Computed values

CoPSe (Pbca), P-site vacancy / hybrid DFT (HSE06) / (0/-1) defect level above the top of the valence band: 0.31 eV / (0/-1) defect level below the bottom of the conduction band: 1.15 eV / (-1/-2) defect level above the top of the valence band: 0.49 eV / (-1/-2) defect level below the bottom of the conduction band: 0.98 eV